L10 PdAu by WC => mixing enthalpy (reference states: Pd and Au, both in space group Fm-3m) -72.83 meV atom⁻¹